DFT results

1. distorted, bare (100) slab of cubic TaN, surface Ta atom (bonded to H and 4 N, and to Si of the adsorbate; 0.5 Å below the adsorbate-free surface's top heavy atom; one of 2 alike) beside reacted trisilylamine (split into SiH2 (on N and Ta), 3 × H (on Ta) and H4NSi2 (on N and Ta)), coverage 0.65 per nm²: r2SCAN on r2SCAN+rVV10 geometries (remark: the thin slab distorts; the surface is metastable, as it has a lower form; other products may be lower) ground-state QTAIM charge of Ta 1.54 e, final-state partial charge on Ta from Bader analysis, including the charge of the core hole 0.95 e, initial-state ΔBE(Ta 4f7/2) range across like atoms (max − min) 0.27 eV